Calculated properties

compound & space group & case & method & remark & result & measured \\
\hline
Mg4Ti2SiGeO12 & R3 & - & rigid-ion Morse (force field) & doubtful: the cell and its end members may not have kept one structure & energy of mixing from Mg2TiGeO6 and Mg2TiSiO6 in the R3 structure 1.577 meV/atom & - \\
SnGeSiN4 & P2_1/m, #11 & - & HSE03 & - & computed band gap 2.99 eV & - \\
trititanium pentoxide (Ti3O5) & Cmcm, #63 & (001) surface, 14.9 Å film & PBEsol & - & density of states within about 0.2 eV of the Fermi level 0.504 states/eV per atom; largest spin moment on one atom 0.000 μB & - \\
Mg3CdZn2O6 & P3m1, #156 & - & PBE+D3(BJ) & doubtful: it includes the strain energy of another functional's geometry & formation energy -2.04 eV per atom & - \\
MoCrAl & I4mm, #107 & neutral Cr vacancy defect (Vac_Cr), 27-atom cell & PBE & doubtful & density of states within about 0.4 eV of the Fermi level 0.747 states/eV per atom & - \\
Mg2Zn3Te5 & Imm2 & - & PET-MAD-S 1.6 (machine-learned potential) & - & volume 30.5 Å³ per atom & - \\
Mg3Cd3Te5S & P31m, #157 & - & PBE & - & hole mass (harmonic mean over directions) 0.294 m_e; energy of mixing from MgCdS2 and MgCdTe2 in the P3m1 structure 1.847 meV/atom & - \\
Hg2ZnCdTe4 & I-42m, #121 & - & Stillinger-Weber (force field) & - & volume 32.4 Å³ per atom & - \\
titanium orthosilicate (TiSiO4) & F-43m, #216 & Bi substituting for Si (Bi_Si), 1 in 4 & AM05 & doubtful: it includes the strain energy of another functional's geometry & substitution energy 7.11 eV & - \\
copper (Cu) & - & (110) surface, 6.3 Å film & AM05 & doubtful & density of states within about 0.2 eV of the Fermi level 0.348 states/eV per atom & - \\
MoSeTe & P6_3mc, #186 & two-dimensional structure, 5 layers & PBE+D3(BJ) & doubtful & work function 5.39 eV & - \\
CuPt-ordered InGaAs2 & - & (11-20) surface, 6.3 Å film & PBE+D3 & doubtful: it includes the strain energy of another functional's geometry & surface energy 0.67 J/m² & - \\
Ti3WCN & Imm2, #44 & (010) surface, 6.4 Å film & r2SCAN+SOC & - & work function 3.62 eV & - \\
Al3GaPAs3 & Pm & - & PBE & - & volume 23.2 Å³ per atom & - \\
NiAs-type NiBi & P63/mmc & - & PBE & - & density of states within about 0.2 eV of the Fermi level 0.659 states/eV per atom; mean Fermi velocity 5.882 10⁵ m/s & - \\
zinc-blende InSb & F-43m & (110) surface, 9.3 Å film & PBEsol & - & ionization potential 4.60 eV & ionisation energy = 4.84 eV (single crystal, (110) face, 1x1 surface) \\
B2 AgCd & - & (110) surface, 7.0 Å film & r2SCAN+D3(BJ) & - & work function 4.34 eV & - \\
Co3Mn & Pm-3m & (111) surface, 3.9 Å film & PBE & doubtful & density of states within about 0.2 eV of the Fermi level 2.162 states/eV per atom & - \\
AgIn & P3m1, #156 & (11-20) surface, 8.2 Å film & PBE & - & mean distance to the nearest neighbour 2.878 Å; distance between the film's outermost nuclei 6.735 Å; shortest distance between two atoms 2.778 Å & - \\
ZrNiSi2 & Pmn2_1, #31 & - & PBE & - & formation energy -0.64 eV per atom & - \\
MgZnO2 & P4/mmm, #123 & N substituting for O (N_O) (next to 4 Mg and 2 Zn), 1 in 16 & HSE06 & - & computed widest gap near the Fermi level 1.880 eV; computed gap between filled and empty levels 1.028 eV; net spin moment of the cell 1 μB; largest spin moment on one atom 0.432 μB & Mg0.5Zn0.5O (alloy): band gap = 4.5 eV (film, metastable solid solution) \\
B2 HfOs & - & (110) surface, 4.6 Å film & PBE & doubtful: it includes the strain energy of another functional's geometry & surface energy 2.32 J/m² & - \\
rhombohedral Sb & R-3m & (11-20) surface, 4.3 Å film & PBEsol & - & computed band gap 0.00 eV & bulk Sb (amorphous): band gap = 0.1 eV \\
ZrPtSe2Te2 & - & two-dimensional structure & PBEsol & doubtful & ionization potential 4.71 eV & - \\
zirconium titanate (ZrTiO4) & C2/m, #12 & (100) surface, 5.1 Å film & PBEsol & - & mean distance to the nearest neighbour 1.957 Å; distance between the film's outermost nuclei 3.946 Å; shortest distance between two atoms 1.876 Å & - \\
Hg2AsI & R3m, #160 & - & AM05 & - & density of states within about 0.2 eV of the Fermi level 0.087 states/eV per atom & - \\
nevskite (bismuth monoselenide) & - & - & PBE+D3(BJ) & - & lattice constant a 4.217 Å; lattice constant c 22.61 Å & a = 5.99 Å (298 K) \\
nickel monosilicide (NiSi) & Pmmn, #59 & (010) surface, 8.2 Å film & PW91 & - & density of states at the Fermi level 0.269 states/eV per atom & - \\
In4AlAs5 & I-4, #82 & - & PBE & - & density 5.059 g/cm³; mean distance to the nearest neighbour 2.581 Å; lattice constant a 9.628 Å; lattice constant c 6.096 Å; mean distance from As to its 4 nearest neighbours 2.640 Å & - \\
CaSnTa2O7 & Imma & - & SevenNet-0 (machine-learned potential) & - & formation energy -2.67 eV per atom & - \\
θ-Al2Cu & I4/mcm & (100) surface, 15.2 Å film & PBE & - & density of states within about 0.2 eV of the Fermi level 0.380 states/eV per atom & - \\
GST124 (GeSb2Te4) & R-3m, #166 & - & PBEsol & - & density of states within about 0.4 eV of the Fermi level 0.464 states/eV per atom & - \\